Computed values

When S5 W2 in P3m1 is calculated with r2SCAN+rVV10, the calculated VBM–CBM gap is 0.00 eV.
We ran r2SCAN+rVV10 on As1 Ni1 Sc1 in P6̄2m and found that its calculated VBM–CBM gap is 0.00 eV.
We ran r²SCAN on Cr4 Si3 in P2 and found that its formation energy per atom is -0.18 eV/atom.
When Au2AlP3S12 in P-42m is calculated with r²SCAN, the ε_elec from r2SCAN is 4.25.
When Bi4 S5 Te1 in C2/m is calculated with r2SCAN+rVV10, the crystal density is 6.31 g cm⁻³, the ΔE vs. competing phases is 135 meV atom⁻¹ and the cohesive energy per atom is 3.07 eV/atom.
We ran r²SCAN on TaRh3Si in Cmmm and found that its magnetization M is 0.00 μB per atom.
When Sr2ZnCoO4 in P63/mmc is calculated with r2SCAN+U, the crystal density is 4.12 g cm⁻³ and the ΔE vs. competing phases is 233 meV atom⁻¹.
We ran r²SCAN on B1 Cu2 Nb2 in R3̄m and found that its magnetization M is 0.00 μB per atom.